The Sn–vacancy pair (Va_{Si}–Sn_{Si}) in diamond cubic silicon (charge -1, spin 1/2, about C2h symmetry, nucleus: Si with 4 Si at 2.36 to 2.39 Å, 3.93 Å from the atom with the most spin, mean of 4 alike) was studied in PBEsol on HSE06 geometries (remark: sensitive to the k-mesh; the isotropic part lacks core polarization), where its A_iso(²⁹Si) equals -6.58 MHz and its b(²⁹Si) (A∥ = a + 2b) equals -1.28 MHz.